Computed values

Within r2SCAN on HSE06 geometries, the zinc-germanium pair (Zn<sub>Al</sub>–Ge<sub>Al</sub>) in sapphire (Al<sub>2</sub>O<sub>3</sub>) (charge +1, spin 1/2, about C1 symmetry, nucleus: O with 3 Al at 1.86 to 1.95 Å and 1 Zn at 1.92 Å, 3.93 Å from the atom with the most spin) (remark: in a test radical the isotropic part was over 25% off the all-electron value) is found to have a ¹⁷O Fermi contact term of -28.2 MHz and an anisotropic part b of the ¹⁷O hyperfine interaction (A∥ = a<sub>iso</sub> + 2b) of -26.5 MHz.
Within DD-PBE0 on HSE06 geometries, the scandium-nitrogen pair (Sc<sub>Hf</sub>–N<sub>O</sub>) in ferroelectric orthorhombic HfO<sub>2</sub> (charge +3, spin 1/2, on the O site with 3 Hf at a mean 2.10 Å, about C1 symmetry, nucleus: O with 4 Hf at 2.12 to 2.28 Å, 2.51 Å from the atom with the most spin) (remark: the electron may be partly the host's own) is found to have a ¹⁷O Fermi contact term of -4.62 MHz, an anisotropic part b of the ¹⁷O hyperfine interaction (A∥ = a<sub>iso</sub> + 2b) of -3.30 MHz, a quadrupolar coupling constant χ of oxygen-17 of -1.45 MHz and a net spin within the atom's Voronoi cell of 0.018 electrons.
Within PBEsol on HSE06 geometries, the niobium-chlorine pair (Nb<sub>Zr</sub>–Cl<sub>O</sub>) in m-ZrO<sub>2</sub> (charge -1, spin 1/2, on the O site with 3 Zr at a mean 2.09 Å, about C1 symmetry, nucleus: O with 3 Zr at 2.09 to 2.26 Å and 1 Nb at 2.18 Å, 2.18 Å from the atom with the most spin) is found to have a ¹⁷O Fermi contact term of 0.28 MHz, an anisotropic part b of the ¹⁷O hyperfine interaction (A∥ = a<sub>iso</sub> + 2b) of -3.64 MHz, a quadrupolar coupling constant χ of oxygen-17 of -1.79 MHz and a net spin within the atom's Voronoi cell of 0.036 electrons.
Within PBEsol on HSE06 geometries, C on O's site next to Y on Hf's site in HfZrO4 in Pc (polar orthorhombic phase, Hf and Zr in alternate (001) planes, charge 0, spin 1/2, on the O site with 2 Hf and 2 Zr at a mean 2.19 Å, about C1 symmetry, nucleus: O with 1 C at 1.43 Å, 2 Zr at 2.17 to 2.22 Å and 2 Hf at 2.58 to 2.73 Å, 1.43 Å from the atom with the most spin) (remark: this charge is never the stable one) is found to have a ¹⁷O Fermi contact term of -4.54 MHz, an anisotropic part b of the ¹⁷O hyperfine interaction (A∥ = a<sub>iso</sub> + 2b) of -18.4 MHz, a quadrupolar coupling constant χ of oxygen-17 of -7.04 MHz and a net spin within the atom's Voronoi cell of 0.112 electrons.